First-principles data

Crystal & Symmetry & Functional & Result & lab value \\
\hline
CsTl$_2$PbBr$_5$ & Immm & r2SCAN+rVV10 shifted to the HSE06 gap & RI at 589 nm (along a) 2.17; refractive index n along [010] at λ = 589 nm 2.13; n$_c$(589 nm) 2.25 & - \\
Fr2RbPdF6 & I4/mmm & r2SCAN shifted to the HSE06 gap & refractive index for 589 nm light polarised normal to the c axis 1.63; n$_c$(589 nm) 1.62 & - \\
LiCeSnBr$_6$ & P$\bar{3}$1c & r2SCAN+U shifted to the HSE06 gap & refractive index for 589 nm light polarised normal to the c axis 2.00; n$_c$(589 nm) 1.99 & - \\
Ba$_2$LaTaO$_6$ & R$\bar{3}$ & r2SCAN shifted to the HSE06 gap & refractive index for 589 nm light polarised normal to the c axis 2.06; n$_c$(589 nm) 2.04 & - \\
Rb2AuSbS4 & Pbcm & r2SCAN+rVV10 shifted to the HSE06 gap & RI at 589 nm (along a) 2.14; refractive index n along [010] at λ = 589 nm 2.34; n$_c$(589 nm) 2.37 & - \\
CsAgLaBr$_5$ & C2/c & r2SCAN+rVV10 shifted to the HSE06 gap & refractive index (589 nm, 35° from c) 1.83; principal refractive index at 589 nm (53° from a) 1.86; refractive index n along [010] at λ = 589 nm 1.87 & - \\
TlRh(CO$_3$)$_2$ & R$\bar{3}$ & r2SCAN shifted to the HSE06 gap & refractive index for 589 nm light polarised normal to the c axis 2.20; n$_c$(589 nm) 1.88 & - \\
Ba$_2$Y(BO$_3$)$_2$Cl & P2$_1$/m & r2SCAN shifted to the HSE06 gap & refractive index (589 nm, 37° from c) 1.72; refractive index n along [010] at λ = 589 nm 1.78; principal refractive index at 589 nm (30° from a) 1.79 & - \\
chalcopyrite LiInSe$_2$ & I$\bar{4}$2d & r2SCAN+rVV10 shifted to the HSE06 gap & refractive index for 589 nm light polarised normal to the c axis 2.50; n$_c$(589 nm) 2.51 & LiInSe2 (Pna21): refractive index = 2.253 (single crystal, at 2000 nm, least principal value, as-grown crystal, n_X) \\
Cs$_2$NpI$_4$Cl$_2$ & C2/m & r2SCAN+rVV10 shifted to the HSE06 gap & refractive index (589 nm, 49° from c) 1.92; principal refractive index at 589 nm (41° from a) 2.06; refractive index n along [010] at λ = 589 nm 2.09 & - \\
Li$_4$CuI$_5$ & R3m & r2SCAN+rVV10 shifted to the HSE06 gap & refractive index for 589 nm light polarised normal to the c axis 1.92; n$_c$(589 nm) 1.90 & - \\
CaCuCrS$_3$ & P2$_1$/m & r2SCAN shifted to the HSE06 gap & principal refractive index at 589 nm (23° from a) 3.03; refractive index n along [010] at λ = 589 nm 3.11; refractive index (589 nm, 38° from c) 3.37 & - \\
monoclinic Tl2AcBiS4 & P2/m & r2SCAN+rVV10 shifted to the HSE06 gap & refractive index nearly perpendicular to (100) at a wavelength of 589 nm 3.42; refractive index (589 nm, 8° from c) 3.52; refractive index n along [010] at λ = 589 nm 3.61 & - \\
TlOsBr$_6$ & C2/c & r2SCAN+rVV10 shifted to the HSE06 gap & principal refractive index at 589 nm (5° from a) 2.29; refractive index n along [010] at λ = 589 nm 2.20; refractive index at 589 nm approximately along c* 2.61 & - \\
CuSbBO$_5$ & C2/c & r2SCAN shifted to the HSE06 gap & refractive index (589 nm, 10° from c) 1.81; refractive index nearly perpendicular to (100) at a wavelength of 589 nm 1.95; refractive index n along [010] at λ = 589 nm 2.01 & - \\
Sr$_3$Fe$_2$O$_4$Cl$_2$ & I4/mmm & r2SCAN+U shifted to the HSE06 gap & refractive index for 589 nm light polarised normal to the c axis 2.02; n$_c$(589 nm) 2.17 & - \\
HgAsP & R3m & r2SCAN+rVV10 shifted to the HSE06 gap & refractive index for 589 nm light polarised normal to the c axis 4.71; n$_c$(589 nm) 4.51 & - \\
K$_2$PbNpS$_4$ & P2/m & r2SCAN+rVV10 shifted to the HSE06 gap & refractive index n for 589 nm light polarised normal to (001) 2.34; RI at 589 nm (along a) 2.71; refractive index n along [010] at λ = 589 nm 2.78 & - \\
Ba2UVO6 & R-3m & r2SCAN+U shifted to the HSE06 gap & refractive index for 589 nm light polarised normal to the c axis 2.22; n$_c$(589 nm) 2.21 & - \\
RbCuScBr$_6$ & P1 & r2SCAN+rVV10 shifted to the HSE06 gap & refractive index (589 nm, 12° from c) 2.15; refractive index n at 39° from [010] (λ = 589 nm) 2.47; principal refractive index at 589 nm (16° from a) 2.98 & - \\
Na$_2$TlSbCl$_6$ & R3 & r2SCAN+rVV10 shifted to the HSE06 gap & refractive index for 589 nm light polarised normal to the c axis 2.01; n$_c$(589 nm) 1.99 & - \\
Ac(SO$_4$)F & C2/m & r2SCAN shifted to the HSE06 gap & refractive index n along [010] at λ = 589 nm 1.57; principal refractive index at 589 nm (42° from a) 1.59; refractive index (589 nm, 28° from c) 1.60 & - \\
CaPd(BO3)2 & R-3 & r2SCAN shifted to the HSE06 gap & refractive index for 589 nm light polarised normal to the c axis 2.45; n$_c$(589 nm) 2.08 & - \\
layered LiNbO$_2$ & - & r2SCAN shifted to the HSE06 gap & refractive index for 589 nm light polarised normal to the c axis 3.52; n$_c$(589 nm) 2.16 & - \\